* Cu2O3 (copper(III) oxide) in R-3c, No. 167: r2SCAN+U, by a search for non-collinear orders total magnetization from a noncollinear calculation 0.00 μB per formula unit
* ZrGdO4 in P21/c, No. 14: r²SCAN average volume per atom 12.9 Å³/atom
* ScBiO4 in P2/c, No. 13: r²SCAN ΔE_f -2.14 eV atom⁻¹
* MnTi4 in P213, No. 198, double counting: fixed, bands: r2scan, kelvin: 600: r2SCAN+DMFT at 600 K with a fixed double counting, paramagnetic paramagnetic DMFT band gap 0.0 eV, m*/m_band (DMFT) 1.29, coefficient of the T-linear electronic heat capacity per formula unit in DMFT 25.9 mJ/(mol K²), largest PM-state long-lived site magnetic moment along one axis calculated with DMFT 0.65 μ_B, largest instantaneous local magnetic moment along one axis from DMFT 2.16 μ_B
* Cd2SeI2 in P-3m1, No. 164: r2SCAN+D4 bulk modulus B_0 24 GPa
* ReInS3 in P-1, No. 2: r2SCAN+rVV10 calculated lowest direct bandgap 0.50 eV
* Ga8GeAs6Te in F-43m, No. 216: r²SCAN ΔE_f -0.38 eV atom⁻¹
* Fe4Mn3 in I4/mmm, No. 139: r²SCAN (remark: the magnetic order is undecided) magnetic moment 0.54 μB/atom
* BiRuF7 in C2/m: r2SCAN+rVV10 calculated lowest direct bandgap 0.92 eV
* NdFeO3 (neodymium orthoferrite) in Pnma, No. 62: r²SCAN largest altermagnetic band splitting 0.07 eV, avg. altermagnetic splitting ΔE_avg 0.010 eV, E(lowest non-altermagnetic order) − E(lowest altermagnetic order) 39.7 meV per magnetic atom
* (20-23) NiAs-type manganese telluride surface: r2SCAN+rVV10 surface energy per unit area 0.57 J/m²
* O3-nickel dioxide: r2SCAN+U average volume per atom 10.3 Å³/atom
* As9F in P-3, No. 147: r2SCAN+rVV10 ρ_calc 3.89 g cm⁻³, E_hull (compound itself excluded from the hull) 47 meV atom⁻¹, atomisation energy per atom 3.10 eV atom⁻¹
* Sr3N2 (strontium nitride) in Ia-3, No. 206: r²SCAN ρ_calc 4.20 g cm⁻³, atomisation energy per atom 3.65 eV atom⁻¹
* epsilon-SnAg3: r2SCAN+rVV10 magnetic moment 0.00 μB/atom
* (0001) Sn2Ba surface in P-3m1, No. 164: r²SCAN surface energy per unit area 0.67 J/m²
* Ga4Mg7 in P-6m2, No. 187: r²SCAN elastic shear modulus 32 GPa, Young's modulus (Y) 79 GPa
* RuCrO5 in P-421m, No. 113: r2SCAN+rVV10 ρ_calc 5.04 g cm⁻³, E_hull (compound itself excluded from the hull) 51 meV atom⁻¹, atomisation energy per atom 4.98 eV atom⁻¹, total density of states (TDOS) at E_F 0.16 per eV per atom
* Ni3LiO4 in I41, No. 80: r2SCAN+U calculated lowest direct bandgap 0.22 eV
* Sn2Au7C in P-31m, No. 162: r²SCAN calculated bandgap 0.00 eV
* TiAlSc16Fe3Cu15O38N in Cm, No. 8: r2SCAN+U bulk modulus B_0 155 GPa
* Ca2Ag(PO4)2 in P-1: r²SCAN maximum atomic magnetic moment μ_max 0.44 μ_B, magnetization 0.00 T, energetic preference for ferromagnetism over the lowest-lying alternative ordering -43 meV per magnetic atom
* Ag3CuNi in P-3, No. 147: r²SCAN (remark: the magnetic order is undecided) maximum atomic magnetic moment μ_max 0.83 μ_B, magnetization 0.11 T, magnitude of the spin polarisation P at the Fermi energy 37 %, energetic preference for ferromagnetism over the lowest-lying alternative ordering 0.0 meV per magnetic atom
* MoW2N6 in Cmcm, No. 63: r²SCAN average volume per atom 9.5 Å³/atom
* ScCoCu2O5 in P63mc, No. 186: r2SCAN+U (remark: the magnetic order is undecided) magnetic moment 0.00 μB/atom
* UNb3 in P21/m, no spin: r²SCAN ρ_calc 11.63 g cm⁻³, atomisation energy per atom 6.18 eV atom⁻¹, total density of states (TDOS) at E_F 1.383 per eV per atom
* Heusler GaFeCo2, double counting: fixed, bands: r2scan, kelvin: 600: r2SCAN+DMFT at 600 K with a fixed double counting spectral weight on magnetic ions normalised to the total at the poorer edge of the DMFT energy gap, assigned 0 if there is no gap or a broad band sets it 0.00 %, DMFT lasting moment m averaged over the Fe sites 2.61 μ_B
* cubic sodium selenoantimonate in I-43m, No. 217: r2SCAN+rVV10 magnetic moment 0.00 μB/atom
* V3InO8 in C2, No. 5: r2SCAN+U average volume per atom 12.7 Å³/atom
* SrPtSe2 in R-3: r²SCAN magnetic moment 0.00 μB/atom
* Cd5Se4S in P3m1, No. 156: DD-RSH-CAM with spin-orbit coupling calculated bandgap 1.96 eV
* TaTi2S5 in P-3m1, No. 164: r2SCAN+rVV10 calculated bandgap 0.00 eV